Al₂GeSe in #122, (101) slab by DFT-r2SCAN (remark: may be polar) => specific surface energy 0.87 J/m^2
Cu₃Mo₂O₈(OH)₂ in #2 by r2SCAN+U with independent particles and r2SCAN+U's gap, where absorption reaches 1 per μm (remark: 0.37 eV above the gap) => photon energy at which the absorption coefficient reaches 1 μm⁻¹ 2.56 eV
chalcopyrite MgGeAs₂ by AMSET without the carriers' screening of phonons (r2SCAN's bands fitted to HSE06's, with spin-orbit coupling) => Fröhlich scattering fraction for electrons in the impurity-free crystal at room temperature 94 %, ratio of the maximum n-type power factor along the best axis to the worst-axis power factor at the same carrier concentration (AMSET, 300 K) 1.2, (S²σ)_max along the best-performing axis (n-type, T = 300 K, AMSET) 8.3 μW/(cm K²), σ (AMSET, ne = 10¹⁹ cm⁻³, T = 300 K) 883 S/cm, electron drift mobility μ computed using AMSET at a carrier density of 10¹⁹ cm⁻³ and 300 K 551 cm²/Vs
Cu₂ZnSnTe₃Se in #8 by Boltzmann equation in r2SCAN+rVV10 (remark: without scattering by electrons) => κL,max/κL,min at room temperature (r2SCAN, BTE) 1.15, lattice contribution to the thermal conductivity along the least conducting axis at room temperature, calculated by solving the BTE with the r²SCAN functional 7.27 W/(m·K), mean κ_lat at room temperature obtained by solving the phonon Boltzmann equation with r2SCAN force constants 7.92 W/(m·K)
Sn₂Se₃ in #164 by r2SCAN+rVV10 => bulk modulus 38 GPa
RbAgHfSe₃ in #63 by r2SCAN+rVV10 => average volume per atom 25.9 Å³/atom
BaSrZr₂O₆ in #107 by BSE on r2SCAN => X-ray linear dichroism (XLD) at the oxygen K edge 1.56 Mb, Bethe-Salpeter exciton binding energy Eb of the first O 1s absorption peak 0.0 eV
Be₂PbSiAs₄ in #82 by DFT-r2SCAN => shear modulus μ 48 GPa, Young's modulus E 118 GPa
PmHg₂Te in #63 by r2SCAN+rVV10 => formation energy from the elements -0.92 eV/atom
CsBa₂Bi₂O₇ in #107, (001) slab by DFT-r2SCAN => specific surface energy 0.29 J/m^2
LaNi₅Ge₂ in #71, (110) slab, no spin by DFT-r2SCAN => specific surface energy 1.30 J/m^2
PtAg₄ in #166 by DFT-r2SCAN => density ρ 12.49 g/cm³, formation energy with respect to competing phases 7 meV atom⁻¹, cohesive energy (E_coh) 3.46 eV/atom, density of states at the Fermi level 0.31 per eV per atom
AgCuHgSiS₄ in #82, wavelength: 850, thickness: 800, diameter: 10, bias: 2.8, gap: HSE06, bands: hse06, shift: -0.42 by AMSET (on HSE06's bands) (remark: with an input set by hand) => electron mobility in the photodiode 121.3 cm²/Vs, μp in the photodiode 10.4 cm²/Vs
β-GaN by DFT-r2SCAN => aa component of the lattice thermal conductivity tensor at room temperature (BTE with r2SCAN force constants) 224.11 W/(m·K), κL along b at room temperature (r2SCAN, phonon BTE) 224.11 W/(m·K), κL along c at room temperature (r2SCAN-BTE) 224.11 W/(m·K), phonon mean-free-path at a normalised accumulated thermal conductivity of 0.5 at room temperature (Peierls–Boltzmann equation, r²SCAN) 291.0 nm, average lattice thermal conductivity κL at room temperature without isotope scattering (Boltzmann transport equation, r2SCAN) 323.23 W/(m·K), fractional four-phonon contribution to the inverse lifetime of heat-carrying phonons at room temperature from Boltzmann transport theory at the r2SCAN level 6.0 %; vs experiment: GaN (P63mc): thermal conductivity = 2 W/(cm K), or 200 W/(m K) (single crystal, 1e+18 carriers per cm³, in the basal plane, 298 K, n-type, laser flash), thermal conductivity = 2 W/(cm K) (single crystal, 1e+18 carriers per cm³, along c, 298 K, n-type, laser flash)
Ga₄SnO₈ in #12 by ensemble Monte Carlo (on r2SCAN's valleys corrected by HSE06) => electron drift velocity reduction from E_peak to 2E_peak 33 %, peak electron drift velocity 2.57 10⁷ cm/s, field required for 90% of maximum electron velocity 340 kV/cm, longitudinal electron mobility (∥ E, Monte Carlo) 260 cm²/Vs, threshold field Eth for peak electron velocity 460 kV/cm, electron ⟨E⟩ at 20 kV/cm 0.042 eV
K₂S₃ in #36, (110) slab by DFT-r2SCAN => ionization potential (IP) 4.01 eV